GaCuAsBr (No. 24) / DFT-LDA (remark: doubtful: it includes the strain energy of another functional's geometry) / formation energy: -0.24 eV per atom
24R-SiC (R3m), -1.5% biaxial strain in the (0001) plane / GFN1-xTB (tight binding) / hole mass (harmonic mean over directions): 1.072 m_e [experimental value: unstrained SiC (phase not stated): hole mass 1 m_e]